According to rev-vdW-DF2, the reaction Al(CH3)* → Al* + CH3* on Al-terminated RuAl(100) has an Al-C bond length in the transition state (breaking bond) of 2.97 Å, a magnitude of the TS imaginary frequency with the slab atoms held fixed of 45 1/cm, a net Bader charge of the adsorbate at the transition state of -0.83 e and a ΔZPE‡ (forward) of -0.01 eV.

At the rev-vdW-DF2 level, Al(CH₃CH(CH₂)CH₃)I2* → AlI₂* + CH₃CH(CH₂)CH₃* on the Al-terminated Al₃Ti(110) surface shows an Al-C bond length in the transition state (breaking bond) of 2.20 Å, a magnitude of the TS imaginary frequency with the slab atoms held fixed of 28 1/cm, a net Bader charge of the adsorbate at the transition state of -1.20 e and a ΔZPE‡ (forward) of -0.03 eV.

At the rev-vdW-DF2 level, Al(CH₃)₂Cl₂(a) → Al(CH₃)Cl₂(a) + CH₃(a), RhAl(110), Al/Rh termination shows an Al-C bond length in the transition state (breaking bond) of 3.10 Å, a magnitude of the TS imaginary frequency with the slab atoms held fixed of 122 1/cm, a net Bader charge of the adsorbate at the transition state of -0.61 e and a ΔZPE‡ (forward) of -0.01 eV.

At the rev-vdW-DF2 level, the reaction Al(CH3)* → Al* + CH3* on Al-terminated Al3Ta(110) shows an Al-C bond length in the transition state (breaking bond) of 2.16 Å, a magnitude of the TS imaginary frequency with the slab atoms held fixed of 106 1/cm, a net Bader charge of the adsorbate at the transition state of -0.34 e and a ΔZPE‡ (forward) of -0.03 eV.

According to rev-vdW-DF2, AlH(CH₃)Br(a) → AlHBr(a) + CH₃(a), Al₃Sc(111), Al/Sc termination has an Al-C bond length in the transition state (breaking bond) of 2.65 Å, a magnitude of the TS imaginary frequency with the slab atoms held fixed of 173 1/cm, a net Bader charge of the adsorbate at the transition state of -1.16 e and a ΔZPE‡ (forward) of -0.01 eV.

According to rev-vdW-DF2, the decomposition of adsorbed Al(CH₃CH(CH₂)CH₃)Cl to adsorbed AlCl and CH₃CH(CH₂)CH₃ on the Al/Ni termination of NiAl(110) has an Al-C bond length in the transition state (breaking bond) of 3.08 Å, a magnitude of the TS imaginary frequency with the slab atoms held fixed of 43 1/cm, a net Bader charge of the adsorbate at the transition state of 0.03 e and a ΔZPE‡ (forward) of -0.05 eV.

According to rev-vdW-DF2, the reaction Al(C2H5)2(Cp)* → Al(C2H5)(Cp)* + C2H5* on Al/Ir-terminated IrAl(110) has an Al-C bond length in the transition state (breaking bond) of 3.54 Å, a magnitude of the TS imaginary frequency with the slab atoms held fixed of 60 1/cm, a net Bader charge of the adsorbate at the transition state of -0.05 e and a ΔZPE‡ (forward) of -0.08 eV.